Computed values

compound; symmetry; method; remark; energy of mixing ΔE_mix (reference states: MgPb3S4 and ZnPb3S4, both in space group C2/m) [meV atom⁻¹]
triclinic ordered Mg0.5Zn0.5Pb3S4; P-1; HSE; doubtful: it includes the strain energy of another functional's geometry; 1.018